Simulation summary

When an O atom (bonded to 3 Ga; 3.05 Å from the defect) at interstitial H (charge -1; as a hydroxyl; nearest metals Ga at 2.3 Å, Ga at 2.5 Å, Ga at 2.6 Å, Ga at 2.7 Å and Ga at 2.7 Å) in amorphous In-Ga oxide (In:Ga = 1:5) is calculated with DFT (r2SCAN) (remark: such values missed their lab check; a learned potential made the glass; metals trap two of the electrons, and in HSE06 such forms are almost never as stable as charge +1; includes a lasting rearrangement of the glass), the electric quadrupole coupling constant C_Q of the O-17 nucleus is 6.19 MHz and the quadrupolar asymmetry parameter η$_Q$ is 0.34.
We ran DFT-PBEsol on the band of the bend of OH bonded to Al and In (the higher in wavenumber of 2 such; one mode per cell) at the reacting site after the step O-H* + AlMe3 → O-AlMe2* + CH4 on amorphous InGaZnO4 with 6.9 OH per nm² (1.2 nm² cell) (remark: such values missed their lab check in r2SCAN+rVV10; one small patch, and a learned potential made the glass; the product may have lower forms) and found that its ω$_{harm}$ is 784 cm^-1.
We ran hybrid DFT (HSE06) on Ti at the Hf position in ferroelectric orthorhombic HfO$_2$ (charge -2, spin 1, about C1 symmetry, nucleus: Hf with 7 O at 2.06 to 2.23 Å, 3.38 Å from the atom with the most spin) (remark: hardly checked against measurements for such a metal; the electron may be partly the host's own; the isotropic part lacks core polarization) and found that its isotropic hyperfine coupling constant of ¹⁷⁷Hf is 3.44 MHz and its ¹⁷⁷Hf dipolar HFC A$_{dip}$ (A∥ = A$_{iso}$ + 2A_dip) is -0.11 MHz.
When CH3CH2CH adsorbed on Si-terminated Mo5Si3(110) is calculated with rev-vdW-DF2, the shortest C–Si bond length between adsorbate and surface is 1.93 Å, the C–H bond length in the adsorbate is 1.10 Å and the intra-adsorbate C–C bond length is 1.53 Å.